Simulation summary

low-density non-crystalline InGaZnO4 (mass density 5.24 g/cm³), O atom (bonded to 1 In, 1 Ga and 1 Zn; 3.69 Å from the defect) at an O vacancy (charge +2; the missing O was bonded to 1 In, 1 Ga and 1 Zn; nearest metals In at 2.5 Å, Zn at 2.7 Å, Ga at 2.8 Å, Zn at 3.0 Å and In at 3.1 Å)
functional: r2SCAN
remark: not checked against measurements; a learned potential made the glass; without the cell's charged background, about 0.2 eV higher per unit of positive charge; with the core hole its sign may differ
ΔEB(O 1s, initial state) with respect to the pristine-film O average: 0.34 eV
initial-state O 1s core-level binding energy shift relative to the same atom in the defect-free structure: -0.05 eV